amorphous indium zinc oxide with an atomic In:Zn ratio of 1:2, O atom (bonded to 2 In and 2 Zn; 3.29 Å from the defect) at an O vacancy (charge 0; the missing O was bonded to 2 In and 2 Zn; nearest metals In at 1.7 Å, Zn at 2.1 Å, Zn at 2.4 Å, In at 2.6 Å and Zn at 3.2 Å) | LAK on r²SCAN geometries (remark: such values missed their lab check; a learned potential made the glass; it may ionize in a larger cell) | ¹⁷O QCC (C_Q) 1.94 MHz
the gas-phase oxygen transfer Mo(EtCp)2 + N2O → MoO(EtCp)2 + N2 | PW6B95-D3(BJ)//ωB97X-D3(BJ) (remark: the same calculation in ωB97M-V missed its lab check on activation energies; a far lower saddle may exist) | ΔH‡(298 K) relative to separated reactants on the singlet surface -83.3 kJ/mol
a bilayer of α-In2Se3-type In2S3 (fourfold side up) on α-In2Se3-type In2S3 (fourfold side down) sliding from AbBcA BaCcB to AbBcA CbAaC stacking, at -4% biaxial strain, sites lettered from the bottom, anions in capitals | optB86b-vdW (remark: not checked against measurements; a layer's own planes slip at some shifts, so it may keep its form only by symmetry) | lattice parameter fixed to that of the isolated monolayer at the same strain 3.727 Å | change in the electrostatic potential step (top vacuum minus bottom vacuum) -22.1 mV | switchable vertical polarization in 2D (half the absolute difference in areal dipole density between the two states) 0.098 pC/m
cubic Y2O3 in Ia-3, N on O's site next to a vacancy of Y, charge -3, spin 1/2, on the Y site with 6 O at a mean 2.28 Å, about C1 symmetry, nucleus: Y with 5 O at 2.12 to 2.40 Å and 1 N at 2.31 Å, 2.31 Å from the atom with the most spin | PBEsol on HSE06 geometries | site spin magnetisation (Voronoi-cell integration) 0.009 electrons
polar orthorhombic (Pca21) ZrO2 with Nd on 6.25% of the cation sites and compensating vacancies on 1.56% of the O sites, (001) thin film, in-plane biaxial strain -2%, one Zr30Nd2O63 quasirandom supercell, homogeneous ferroelectric switching along the Pbcm path in which O²⁻ penetrates the cation planes | r²SCAN+rVV10 (remark: 4f levels left out) | volume per cation at the transition state 33.25 Å³ | theoretical energy band gap (at the transition state) 3.73 eV
Ni occupying the Cu site at the (211) twin boundary in θ-CuAl2, solute coverage of 1.36 nm⁻² | RPBE (remark: not checked against measurements; may include another fault beside the boundary) | energy of segregation from the same kind of site in bulk CuAl2 to the most stable site (negative if bound) -0.16 eV
hydroxylated (0001) slab of hexagonal La2O3 (OH coverage: 10.0 nm⁻²), surface O atom (bonded to H and 3 La; 0.3 Å below the adsorbate-free surface's top heavy atom) beside the adsorbed product of the step O-H* + TaCl5 → O-TaCl4* + HCl, surface coverage 0.83 nm⁻² | PBEsol ΔSCF on r²SCAN+rVV10 geometries (remark: its lab check passed, but had no case like this; one of several forms of this termination; the surface is metastable, as it has a lower form; the product may have lower forms; a little less sure, as it converged slowly) | binding energy E_b of the oxygen 1s level with respect to the vacuum level of the surface without adsorbates (calibrated to one measured line) 534.21 eV
gas-phase reaction ReCp(CO)2(NCMe) → ReCp(CO)2 + MeCN, NCMe: acetonitrile | a collision-limit estimate on CCSD(T)//PBE0-D3(BJ) (remark: not checked against measurements) | log10 k_∞ (s⁻¹), upper bound, 200 °C -1.0 | log10 k_∞ (s⁻¹), upper bound, 300 °C 2.3
ordered Mg0.5Zn0.5O in No. 26, substitutional Fe impurity at the Zn site (Fe_Zn), ordered phase of the alloy | HSE06 | d_NN(Fe–O) at q = +1 1.89 Å | off-center displacement of Fe (charge state +1) 0.01 Å | d_NN(Fe–O) at q = 0 1.99 Å | off-center displacement of Fe (charge state 0) 0.05 Å
heavily boron-doped In2O3 (Ia-3) with 6.25% indium-site substitution (1.9×10²¹ cm⁻³), r2SCAN cell dimensions of the dopant-free crystal, periodic neutral dopants on 6-coordinate sites with O ligands, local point group 1, spin-orbit effects excluded | HSE06 on r²SCAN geometries (remark: not checked against measurements; another form is close in energy, and other methods may prefer it) | valence-band shift ΔE_v relative to the undoped crystal, aligned at the host cores 0.066 eV | spectral weight retained by the valence band edge 72 % | percentage contribution of boron to the valence band maximum (VBM) 0.0 % | E_C(doped) − E_C(undoped) with the host cores aligned 0.096 eV | spectral weight retained by the conduction band edge 90 % | CBM weight on B 0.7 %
Pt(MeCp)Me3 on bare Ni(111), intact molecule, surface coverage 1.20 nm^-2 | r²SCAN+rVV10 (remark: partly dissociated, with a bond stretched by over 18%) | sum of the net atomic Bader charges over the adsorbate -0.68 e | change in work function on adsorption (ΔΦ) -1.05 eV | adsorbate magnetic moment, Hirshfeld spin analysis, magnitude 0.15 μB
β-Si3N4, Ge–Hf defect pair (Ge_Si–Hf_Si), charge -1, spin 1/2, about C1 symmetry, nucleus: Hf with 5 N at 2.00 to 2.66 Å, part of the defect and with the most spin | HSE06 (remark: hardly checked against measurements for such a metal; this charge is never the stable one; the orbital term is left out, and may be large; the isotropic part lacks core polarization) | ¹⁷⁷Hf HFC principal value A_ii (lowest in magnitude) 19.3 MHz | intermediate-magnitude principal value of the ¹⁷⁷Hf hyperfine tensor 20.9 MHz | hafnium-177 hyperfine interaction tensor eigenvalue farthest from zero 68.1 MHz
reaction of H3O⁺(aq) with the In2O3 model cluster In(OH)F(H2O)-OIn(OH)2(H2O) that hydrolyzes the In–O bond, hydrolysis reaction, 3 additional explicit waters, etchant concentration 1 mol/L | r²SCAN-D4/SMD//B3LYP-D4 (remark: this method missed its lab check; the change with temperature is unreliable; the metal has fewer neighbors than in many solids, so may react far more easily than its film; the metal may hold too few waters; ωB97M-V's barriers on metals are below measured ones; forms with a further bridge, which can be much lower, were left out) | log10 of the pseudo-first-order Eyring rate constant per bond in s⁻¹ at 80 °C and 1 mol/L etchant 6.9 | log10 of the pseudo-first-order Eyring rate constant per bond in s⁻¹ at 160 °C and 1 mol/L etchant 7.9
Si dangling bond (backed by two Si and one Ge) with B in place of the Si near the interface of SiO2 on Si0.5Ge0.5(001) strained to Si, located in Si0.5Ge0.5, interface 2 at a distance of 0.8 Å | HSE06 (remark: one site in one model) | integrated spin density in charge state -1 1 μB | minimum bond length at the B atom (B–Si bond), charge state -1 2.024 Å | IAO charge of the B atom, charge state -1 -0.67 e | Hirshfeld spin on the main spin-bearing atom, B, q = -1 0.43 μB
heavily silicon-doped BP (F-43m, 2.7×10²¹ dopant atoms/cm³ on 6.25% of the phosphorus sites), periodic neutral impurities, r2SCAN lattice of the undoped host, spin-orbit coupling neglected | LAK on r²SCAN geometries (remark: not checked against measurements; the Fermi level is uncertain) | distance of E_F below the VB edge 0.492 eV | E_C − E_F 2.118 eV
alpha-quartz SiO2 in No. 154, Zr–O defect pair (Zr_Si–O_i), -1 charge state, S = 1/2, symmetry close to C1 | HSE06 | summed spin population Σρ(O) 1.04 electrons | summed spin population Σρ(Si) -0.01 electrons | summed spin population Σρ(Zr) -0.02 electrons